Calculated properties

gas-phase silylation WH2Cp2 + Si2Cl6 → WH(SiCl3)Cp2 + SiHCl3 / ωB97X-D3(BJ) / W–H interatomic distance for the bond that reacts in the first reactant 1.70 Å / Mayer bond order (MBO) of the reactive W–H bond in the first reactant 0.90 / q(W) (Hirshfeld, reactant 1) 0.17 e / reacting Si–Si bond distance in reactant 2 2.31 Å / Mayer bond order (MBO) of the second reactant's reacting Si–Si bond 0.90 / q_Hirshfeld(Si) at the reaction site in reactant 2 0.24 e
ligand redistribution WH2(O)Cl2(g) + BH3(g) → WH3(O)Cl(g) + BH2Cl(g) / ωB97X-D3(BJ) / length of the new tungsten–hydrogen bond in the first reaction product 1.69 Å / Mayer bond order of the new W-H bond in the first product 0.95 / net atomic charge of W in the first product by Hirshfeld partitioning 0.56 e
ligand redistribution W(CH3)6(g) + AlH3(g) → WH(CH3)5(g) + AlH2(CH3)(g) / ωB97X-D3(BJ) / length of the new tungsten–hydrogen bond in the first reaction product 1.68 Å / Mayer bond order of the new W-H bond in the first product 0.91 / net atomic charge of W in the first product by Hirshfeld partitioning 0.58 e / length of the newly formed Al–C bond in the second product 1.95 Å / Mayer bond order of the new Al-C bond in the second product 1.07 / partial atomic charge of aluminum in the second product (Hirshfeld method) 0.52 e